DFT results

| Compound | System | Method | Remark | Vacuum level (VL) shift due to the adsorbate, referenced to the adsorbate-free surface [eV] |
|---|---|---|---|---|
| SiO2(101) (α-cristobalite, single SiOH: 4.9 nm⁻²) | adsorbed product of the step O-Ru(EtCp)* + H2O + H2O → O-Ru(OH)* + EtCpH + H2O (earlier: Ru(EtCp)(dmpd) binds at O-H and loses dmpd as Hdmpd; dmpd = 2,4-dimethylpentadienyl), adsorbed at a surface density of 0.61 × 10¹⁴ per cm² | r2SCAN on r2SCAN+rVV10 geometries | the product may have lower forms | -0.35 |
| hydroxylated α-Al2O3(0001), with 15.3 bridging OH per nm² | intact adsorbed NbCl5, coverage 0.73 per nm² | r2SCAN on r2SCAN+rVV10 geometries | a bond of the surface opens | 1.51 |
| hydroxylated w-ZnO(0001) with a bridging OH coverage of 5.6 nm⁻² | reacted SiHCl3 (split into Cl2HSi (on O) and Cl (on Zn)), adsorbed at a surface density of 0.92 × 10¹⁴ per cm² | r2SCAN on r2SCAN+rVV10 geometries | the slab has an unscreened polarization field; other products may be lower | 1.69 |
| clean m-ZrO2(-111) | intact adsorbed Sn(NMe2)4, adsorbed at a surface density of 0.75 × 10¹⁴ per cm² | r2SCAN on r2SCAN+rVV10 geometries | - | -0.29 |